Calculated properties

crystal, symmetry, method, result
Hf3S, Cmcm, DFT (r2SCAN), average Bader volume of Hf 18.6 Å^3; average Bader volume of S 19.5 Å^3
Na3PaHf2Te6, P-1, r²SCAN+rVV10, average Bader volume of Na 9.8 Å^3; average Bader volume of Pa 23.4 Å^3; average Bader volume of Hf 16.6 Å^3; average Bader volume of Te 42.9 Å^3
Nb6RhPd intermetallic, No. 139, DFT (r2SCAN), average Bader volume of Nb 16.2 Å^3; average Bader volume of Rh 20.3 Å^3; average Bader volume of Pd 19.3 Å^3
Ba5Ga5Pb intermetallic, No. 187, DFT (r2SCAN), average Bader volume of Ba 30.5 Å^3; average Bader volume of Ga 26.5 Å^3; average Bader volume of Pb 59.8 Å^3